rSCAN predicts that Rh4YB4 (space group P42/nmc) has a mean density of states in a window of roughly ±0.4 eV centred on E_F of 0.394 states/eV per atom.
PET-OMAD-S (machine-learned potential) predicts that the (11-20) surface of NaCd4As3 (space group R-3m) (11.1 Å film) has a γ_surf of 0.5 J m-2.
SG4 predicts that SnC (space group C2/m) (remark: doubtful: it includes the strain energy of another functional's geometry) has a ΔH_f of 0.7 eV/atom.
PET-OMAD-S (machine-learned potential) predicts that a neutral Ag-on-In antisite defect in BiInAg4 (space group F-43m) (24-atom simulation cell, with respect to the elemental phases) has a defect formation enthalpy ΔH_f of 0.5 eV.
DFT-LDA gives the (010) surface of TiGa2F8 (space group C2/m) (3.4 Å film) an IP of 7.4 eV.
r2SCAN+rVV10 gives neutral interstitial N in NiPd2CoFe4 (space group P4/mmm) (cell size N_atoms = 32) a mean density of states in a window of roughly ±0.4 eV centred on E_F of 0.643 states/eV per atom, a spin polarization near E_F of -61.31 %, a total magnetization of the cell of 61.11 μB and a largest atomic spin magnetic moment of 3.183 μB.
HISS predicts that Sc2SbTe (space group R-3m) has a mean density of states in a window of roughly ±0.2 eV centred on E_F of 0.399 states/eV per atom and a mean Fermi speed of 6.269 10⁵ m/s.
GGA-PBEsol gives Bi at the Se position in USiSe (space group I4/mmm) (dopant: Bi, 25%) a mean density of states in a window of roughly ±0.4 eV centred on E_F of 1.782 states/eV per atom, a spin polarization near E_F of 60.40 %, a total magnetization of the cell of 5.73 μB and a largest atomic spin magnetic moment of 1.519 μB.
vdW-DF-cx gives a neutral In self-interstitial in In8P5As3 (space group P3m1) (cell size N_atoms = 48) a calculated E_gap (HOMO-LUMO) of 0.000 eV.
GGA-PBEsol predicts that Zn at the Pd position (next to 3 Au, 5 Mg and 4 Pd) in Au4Pd5Mg4 (space group P-1) (1/10 substitution) has a mean density of states in a window of roughly ±0.4 eV centred on E_F of 0.331 states/eV per atom.
r²SCAN gives Ni at the Mn position (next to 4 Co and 4 Mn) in SnCoMn2 (space group F-43m) (1/16 substitution) a mean density of states in a window of roughly ±0.4 eV centred on E_F of 0.672 states/eV per atom, a spin polarization near E_F of -50.75 %, a total magnetization of the cell of 61.82 μB and a largest atomic spin magnetic moment of 3.579 μB.
GGA-PBEsol predicts that MoW2Ta2 (space group R-3m) has a ΔH_f of -0.1 eV/atom.
GGA-PBEsol predicts that the (11-20) surface of TaMoN2 (space group P-3m1) (5.7 Å film) has a γ_surf of 2.6 J m-2.
HSE06+D3(BJ) gives TaCl4 (space group C2/m) a calculated width of the largest electronic gap close to E_F of 2.163 eV and a calculated E_gap (HOMO-LUMO) of 2.163 eV.
Stillinger-Weber (force field) predicts that Cd2Zn3S2Te3 (space group R3m) has an elastic modulus C44 of 24.98 GPa, a Poisson's ratio (Hill) of 0.311, a polycrystalline longitudinal elastic wave velocity v_l of 4.332 km/s, a polycrystalline transverse sound velocity of 2.270 km/s and a Debye characteristic temperature from elastic data of 252.8 K.
r²SCAN predicts that a neutral Pt-on-Cu antisite defect in CuPtMg4 (space group I422) (cell size N_atoms = 48) has a mean density of states in a window of roughly ±0.4 eV centred on E_F of 0.362 states/eV per atom.
HSE gives the neutral Ca vacancy (site 2 of 4) in Sn2Ca7GeN2 (space group Cmmm) (24-atom simulation cell, with respect to the elemental phases) (remark: doubtful: it includes the strain energy of another functional's geometry) a defect formation enthalpy ΔH_f of 2.9 eV.
GGA-PBEsol gives the neutral Bi vacancy in BiLaO3 (space group R-3) (cell size N_atoms = 30) a total magnetization of the cell of 1 μB and a largest atomic spin magnetic moment of 0.151 μB.
r²SCAN gives a neutral Si vacancy (site 2 of 2) in B3Si (space group Imma) (32-atom cell) a displacement d_max of the most displaced host atom of 0.277 Å.
GGA-PBEsol gives Fe at the Al position (site 3 of 5) in Al5InN4P2 (space group Cm) (1/15 substitution) a mean density of states in a window of roughly ±0.4 eV centred on E_F of 0.120 states/eV per atom, a spin polarization near E_F of -45.57 %, a total magnetization of the cell of 3.873 μB and a largest atomic spin magnetic moment of 2.992 μB.
HSEsol gives Co substituting for Ni (next to 4 Mo and 8 Pt) in MoPt4Ni3 (space group C2/m) (1 in 12) a largest atomic spin magnetic moment of 2.341 μB.
r²SCAN gives KCsH2Br4 (space group I422) a ΔH_f of -1.3 eV/atom.
HSE predicts that Rh at the Si position in orthorhombic BeSiN2 (1/8 substitution) has a cell parameter a of 5.049 Å, a b-axis length of 5.762 Å, a cell parameter along the c axis of 4.657 Å, a doped-site bond distance d_avg, averaged over the 4 nearest neighbours of 1.945 Å and a relative change in volume per atom of 2.256 %.
r2SCAN+SOC gives neutral interstitial N in Ti3ZrGe2 (space group I4mm) (cell size N_atoms = 30) a mean density of states in a window of roughly ±0.4 eV centred on E_F of 0.849 states/eV per atom.